First-principles data

Crystal; Symmetry; expt.; Theory; Result
MoRuGa6; Cmmm; -; r²SCAN; "density 6.90 g/cm³; energy above competing phases 68 meV/atom; cohesive energy 3.84 eV/atom"
lithium copper cobalt oxide (Li5Cu3Co2O10); C2/m, No. 12; -; r2SCAN+U; "density 5.03 g/cm³; energy above competing phases 16 meV/atom"
NaB3O5; Pnma, No. 62; (Na2O)0.25(B2O3)0.75 (alloy, amorphous): density = 2.266 g/cm³ (annealed glass, batch composition, Archimedes in kerosene); r2SCAN+rVV10; "density 2.12 g/cm³; cohesive energy 6.36 eV/atom"
AgMgCl3; R-3; -; vdW-DF3-opt2; "density 3.62 g/cm³; energy above competing phases 15 meV/atom"
TaNb4Sb2Te2; Cm, No. 8; -; r2SCAN+rVV10; "density 9.00 g/cm³; energy above competing phases 8 meV/atom; cohesive energy 5.48 eV/atom; states at Fermi level 0.52 per eV per atom"
Na4Mg5Se5Cl4; Pmmn, No. 59; -; r²SCAN; "density 3.28 g/cm³; energy above competing phases 26 meV/atom; cohesive energy 3.43 eV/atom"
rock-salt NbC; Fm-3m; density = 7780 kg/m³ (298 K), cohesive energy = 8.145 eV per atom (NaCl-type); r²SCAN; "density 7.74 g/cm³; energy above competing phases 4 meV/atom; cohesive energy 7.65 eV/atom; states at Fermi level 0.35 per eV per atom"
thallium manganese selenide (TlMnSe2); I-4m2, No. 119; -; r²SCAN; "density 6.58 g/cm³; cohesive energy 3.16 eV/atom; states at Fermi level 0.44 per eV per atom"